DFT results

Formula, System, Method, Remark, ²H quadrupole coupling constant C_Q [MHz], η (EFG)
amorphous InGaZnO4 of low density (4.75 g/cm³), "H atom (of a hydroxyl; nearest O at 1.000 and 1.70 Å; its O has Ga at 1.87 Å (which has 4 O), Ga at 1.90 Å (4 O)) at interstitial H (charge +1; as a hydroxyl; nearest metals Ga at 2.5 Å, Ga at 2.5 Å, Zn at 2.6 Å, In at 2.9 Å and In at 3.2 Å)", LAK on r2SCAN geometries, "such values missed their lab check, which had only other elements; a learned potential made the glass; the structure isn't a minimum in HSE06", 0.192, 0.12